Calculated properties

InAl4N2P3 (space group R3m), +1% biaxial strain in the (10-10) plane
functional: r2SCAN meta-GGA
volume: 17.5 Å³ per atom

Sn3Ni2Cu4Sb3 (space group #155)
functional: DFT (PBEsol)
bulk modulus: 105 GPa

V4AuC2P (space group P-6m2)
functional: PET-OMat-S (machine-learned potential)
bulk modulus: 188 GPa

AlGaZnSe3Te (space group #1)
functional: DFT (PBEsol)
formation energy: -0.61 eV per atom

Ti2AgGa (space group Fm-3m)
functional: r2SCAN meta-GGA
density: 6.917 g/cm³
mean distance to the nearest neighbour: 2.772 Å
lattice constant a: 6.403 Å
mean distance from the Ti site to its 8 nearest neighbours: 2.772 Å

GaAlN2 (space group P4/nmm), +1.6% biaxial strain in the (001) plane, other dimensions held
functional: r2SCAN meta-GGA
theoretical smallest direct gap: 2.530 eV

AlBP2 (space group #115), ε_biax = -1% in the (001) plane
functional: B3LYP
theoretical smallest direct gap: 2.269 eV

ordered Mg0.5Hg0.5Se (space group #8)
functional: HSE06 hybrid DFT
theoretical band gap: 1.47 eV

Zn4YBa (space group #71), in the CaYZn4 lattice
functional: HSE06 hybrid DFT
theoretical band gap: 0.00 eV

TiRb2Br6 (space group #225)
functional: DFT (PBEsol)
volume: 31.3 Å³ per atom

CuLiV4C2 (space group #187)
functional: DFT (PBEsol)
bulk modulus: 117 GPa

ordered ScSb0.5P0.5 (space group #194)
functional: PET-OMAD-S (machine-learned potential)
volume: 21.0 Å³ per atom

CoK2F2Br2 (space group #12), ε_biax = -1% in the (001) plane
functional: r2SCAN meta-GGA
remark: doubtful: the cells may be in different spin or electronic states, so their differences needn't come from the stated change
energy relative to the unstrained cell: 2.440 meV/atom
mean in-plane stress, positive in tension: -0.116 GPa

ordered Sc3Al0.5Ga0.5Si2 (space group #12), ε_biax = +0.8% in the (001) plane
functional: r2SCAN meta-GGA
lattice constant a: 5.643 Å
lattice constant b: 14.44 Å
lattice constant c: 5.587 Å
density: 3.497 g/cm³
mean distance to the nearest neighbour: 2.749 Å
shortest distance from Al to its first shell of neighbours: 2.709 Å

GeBi4STe6 (space group #164)
functional: r²SCAN+rVV10
density: 7.344 g/cm³
mean distance to the nearest neighbour: 3.021 Å
lattice constant a: 4.302 Å
mean distance from the Bi site to its 6 nearest neighbours: 3.088 Å

Cd5SnSe5Te (space group #156), in the SnGe5Se5Te lattice
functional: DFT (PBEsol)
theoretical band gap: 0.00 eV